| formula | case | theory | remark | result |
|---|---|---|---|---|
| a-InGaZnO4 (cooling rate 3 K/ps) | O atom (neighbours Ga at 1.90 Å (which has 4 O), Ga at 2.02 Å (5 O), In at 2.03 Å (4 O), Zn at 2.36 Å (5 O)), defect-free, quenched sample 5, 1 eV broadening, energy scale calibrated to ZnO's measured peak | r2SCAN with half a core hole | not checked against measurements; a learned potential made the glass | peak cross-section of the O K-edge absorption (1st of 2 peaks) 1.14 Mb; peak cross-section of the O K-edge absorption (2nd of 2 peaks) 0.68 Mb |
| amorphous mixed oxide of indium, gallium and zinc in the atomic proportions 1:4:1 | O atom (neighbours Ga at 1.79 Å (which has 4 O), Ga at 1.84 Å (4 O), Ga at 1.93 Å (5 O); 2.23 Å from the defect) at an O vacancy (charge +2; the missing O was bonded to 3 Ga; nearest metals Ga at 2.4 Å, Ga at 2.7 Å, Ga at 2.9 Å, Ga at 3.3 Å and Ga at 3.5 Å), 1 eV broadening, energy scale calibrated to ZnO's measured peak | r2SCAN with half a core hole | not checked against measurements; a learned potential made the glass | peak cross-section of the O K-edge absorption (1st of 2 peaks) 1.19 Mb; peak cross-section of the O K-edge absorption (2nd of 2 peaks) 0.69 Mb |
| amorphous In-Ga oxide (In:Ga = 1:5) | O atom (neighbours Ga at 1.78 Å (which has 4 O), Ga at 1.85 Å (5 O), Ga at 2.03 Å (5 O)), defect-free, quenched sample 3, 1 eV broadening, energy scale calibrated to ZnO's measured peak | r2SCAN with half a core hole | not checked against measurements; a learned potential made the glass | peak cross-section of the O K-edge absorption (1st of 4 peaks) 1.05 Mb; peak cross-section of the O K-edge absorption (2nd of 4 peaks) 0.95 Mb; peak cross-section of the O K-edge absorption (3rd of 4 peaks) 0.98 Mb; peak cross-section of the O K-edge absorption (4th of 4 peaks) 0.49 Mb |
| amorphous mixed oxide of indium, gallium and zinc in the atomic proportions 3:2:1 | O atom (neighbours Ga at 1.85 Å (which has 5 O), In at 2.11 Å (6 O), In at 2.20 Å (6 O)), defect-free, quenched sample 7, 1 eV broadening, energy scale calibrated to ZnO's measured peak | r2SCAN with a full core hole | not checked against measurements; a learned potential made the glass | peak cross-section of the O K-edge absorption (1st of 2 peaks) 0.83 Mb; peak cross-section of the O K-edge absorption (2nd of 2 peaks) 0.79 Mb |
| amorphous mixed oxide of indium, gallium and zinc in the atomic proportions 2:1:3 | O atom (neighbours Zn at 1.96 Å (which has 5 O), Zn at 2.06 Å (4 O), In at 2.17 Å (5 O), In at 2.31 Å (5 O)), defect-free, quenched sample 7, 1 eV broadening, energy scale calibrated to ZnO's measured peak | LAK with a full core hole on r2SCAN geometries | not checked against measurements; a learned potential made the glass | peak cross-section of the O K-edge absorption (1st of 3 peaks) 1.04 Mb; peak cross-section of the O K-edge absorption (2nd of 3 peaks) 0.93 Mb; peak cross-section of the O K-edge absorption (3rd of 3 peaks) 0.46 Mb |